DFT results

crystal & space group & case & functional & shift of the outer Cd atoms toward the vacuum, relative to the slab midplane [Å] \\
\hline
AgCd2InSe4 & I-42m & (001) surface, ending in half a plane of Cd over 2 Se & r2SCAN+rVV10 & -1.40 \\